Simulation summary

Formula & System & Theory & Remark & Result \\
\hline
MoCp2Cl2 adsorbed on Mo(110) precovered with 14.3 Zn per nm² & 1.75 nm² cell & r2SCAN+rVV10//rev-vdW-DF2 & the same calculation in rev-vdW-DF2 missed its lab check on clean surfaces; an adsorbed state may be short-lived; it may split as it lands; the clean surface was searched harder than the layer; it binds differently on the clean surface & ΔE$_{ads}$ relative to the clean surface (positive = weaker adsorption) 2.09 eV \\
reaction Ir(CH2CHCHCH2)(Cp)* + O* → Ir(CH2CHCHCH2)* + cyclo[CH(O)CHCHCHCH]* on Ir(211) precovered with 7.7 O per nm² & supercell area of 1.82 nm² & r2SCAN+rVV10//rev-vdW-DF2 & the same calculation in rev-vdW-DF2 missed its lab check on clean surfaces' barriers; the path's real top is probably higher; the clean surface's value is doubtful; the clean surface was searched harder than the layer; only an estimate, as no saddle converged; the clean surface's cell may differ in width; it binds differently on the clean surface & transition-state energy relative to that on the clean surface, both referenced to the gas phase 4.35 eV \\
Si$_{0.5}$Ge$_{0.5}$(100)-(2×1) with its dimer atoms each bearing one F & etch step (*Ge)(*Si)(*SiF)GeF + F(g) → (*Si)(*SiF)GeF2 + *Ge• (F• breaking the Ge-Ge back bond), at a site where one Ge atom starts bonded to F at 1.74, Si at 2.40, Si at 2.47, Ge at 2.44 Å, 1.22 nm² cell & r2SCAN+rVV10 & this method missed its lab check on barriers; no saddle was found; one random arrangement of the alloy; semilocal DFT tends to lower or remove radicals' barriers & energy barrier from the start of the reaction path 0.00 eV \\
BCl$_{3}$ at the mono-F-terminated Si(111) surface, one F per topmost Si & intact molecule, surface coverage 0.87 nm^-2 & rev-vdW-DF2//r2SCAN+rVV10 & not checked against measurements; an idealized termination; at best metastable, as a reacted form is lower in r2SCAN+rVV10 & adsorption energy E$_{ads}$ (negative = exothermic) -0.22 eV \\